PET-OMat-S (machine-learned potential) run on SnBaLi2Te2Se2 in Fmm2, No. 42 finished: lowest optical phonon frequency at Γ (imaginary shown as negative) = 47.97 cm-1
HSE06 run on Re4S4Te3Se in R3m, No. 160, +1% biaxial (0001) strain at constant perpendicular cell length finished: calculated bandgap energy = 0.48 eV